DFT results

TiFe2Be (Fm-3m) was studied in r2SCAN, where its D_calc equals 6.30 g/cm3, its energy relative to the most stable decomposition products equals 247 meV per atom, its E_coh per atom equals 4.45 eV/atom and its density of states at the Fermi level equals 0.79 per eV per atom.
HTT La2NiO4 was studied in r2SCAN+U, where its D_calc equals 7.04 g/cm3 and its energy relative to the most stable decomposition products equals 16 meV per atom. When La2NiO4 (Fmmm) is measured, the density is 7.02 g/cm³ (powder, 298 K, from literature cell parameters, X-ray density).